Computed values

Crystal	Space group	System	Theory	Remark	Result
Sc₂Co₃Ga (101̄0) surface	P6₃/mmc	8.6 Å thin film	HSE06	-	computed band gap Eg 0.00 eV
Cd₇SnS₂Se₆	Cm	neutral vacancy on the cadmium sublattice (site 6 of 7), 32 atoms per supercell, pure elements as reference	PET-OMat-S (machine-learned potential)	-	formation energy E_f 1.24 eV
hafnium digermanide (HfGe₂)	C2/c	zirconium atom occupying a hafnium lattice site, 1 out of 10	r2SCAN+SOC	-	electronic density of states near the Fermi level (within about 0.4 eV) 0.268 states/eV per atom
Y₅InSe₄	I4/m	neutral indium on the yttrium site (next to 2 In and 4 Se), 30 atoms per supercell, pure elements as reference	HSE06	doubtful: it includes the strain energy of another functional's geometry	formation energy E_f 2.49 eV
PdNiAuIn₂	P3m1	neutral palladium on the indium site (next to 3 Au and 6 Pd), 30 atoms per supercell, pure elements as reference	HSE06	doubtful: it includes the strain energy of another functional's geometry	formation energy E_f 0.94 eV
ScGe	Pnma	neutral Sc interstitial, 32-atom cell	r2SCAN	-	electronic density of states near the Fermi level (within about 0.4 eV) 0.501 states/eV per atom
HfMo₂Ga₂	-	film, in (100) orientation,, slab thickness of about 10 Å, indexed in the ordered cell, Ga atoms nearest the surface replaced with Al	r2SCAN	-	workfunction 4.31 eV
HfV2MoO6	R3	Ta substituting for V (site 1 of 2), 1 in 8	PBEsol	doubtful: it relaxed to a cell whose proportions differ from the given one's by over 8%	computed HOMO-LUMO gap 0.000 eV
MgLaCoAl₂	P4/mmm	neutral vacancy on the aluminum sublattice, calculated in a cell of 30 atoms	SOGGA	-	electronic density of states near the Fermi level (within about 0.4 eV) 0.542 states/eV per atom
SrPtF₆	R3̄m	-	PBEsol	-	atomic volume 13.2 Å3/atom
Mo₂Ge₃	C2/m	-	HSE06	-	computed band gap Eg 0.00 eV
RbReO4	I41/a	(001) surface, 6.5 Å film	GW (G0W0@r2SCAN)	-	computed min. direct gap 8.691 eV
Ba₄Sr₄Cu₃AgSb₄	P4̄3m	-	r2SCAN+rVV10	doubtful: the gap is so narrow that the bands may be inverted	mh* (harmonic average over directions) 0.133 m0
Na₂H₄AlO₄Cl	P4/nmm	neutral sodium on the aluminum site, 48 atoms per supercell, pure elements as reference	PBEsol+D3(BJ)	doubtful: it includes the strain energy of another functional's geometry	formation energy E_f 9.00 eV
gallium oxide (Ga₂O₃)	Pbcn	(100) surface, 7.4 Å thin film	r2SCAN	-	surface energy 1.31 J m⁻²
Mg₄ZnNi₃O₈	P6̄m2	-	SevenNet-0 (machine-learned potential)	doubtful: the cell and its end members may not have kept one structure	mixing energy relative to MgZnO₂ and MgNiO₂ in the P3m1 structure 9.622 meV atom⁻¹
NaLi₂LaP₂	P3̄m1	-	optB86b-vdW	doubtful: it includes the strain energy of another functional's geometry	E_form -0.98 eV atom⁻¹
InGa₅P₄As₂	Cm	-	PBEsol	-	unit-cell edge length a 6.826 Å; unit-cell edge length b 3.956 Å; cell length c 19.37 Å; mass density 4.680 g/cm^3; average nearest-neighbor distance ⟨dNN⟩ 2.386 Å; average distance between In and its 4 nearest neighbours 2.495 Å
Mg₄CoIr₃Sn₄	I4̄2m	-	vdW-DF-cx+SOC	doubtful: it includes the strain energy of another functional's geometry	mixing energy relative to MgCoSn and MgIrSn in the P4/nmm structure 1.570 meV atom⁻¹
RbClF (110) surface	I4/mmm	8.4 Å thin film	MS-PBEl	-	ionization potential 6.20 eV
MoNiB₂	-	film, in (001) orientation,, slab thickness of about 13 Å, indexed in the ordered cell, Ni atoms nearest the surface replaced with Co	vdW-DF	doubtful	workfunction 4.13 eV
Zr₃Ni₂PdAl₃	P6̄2m	-	r2SCAN	-	electronic density of states near the Fermi level (within about 0.4 eV) 0.497 states/eV per atom
ditungsten trinitride (W₂N₃)	Cm	neutral vacancy on the nitrogen sublattice (site 2 of 4), calculated in a cell of 30 atoms	HSE06	-	electronic density of states near the Fermi level (within about 0.4 eV) 0.135 states/eV per atom
Ba2Co5Ge4	C2/m	-	PET-OMat-S (machine-learned potential)	-	atomic volume 19.3 Å3/atom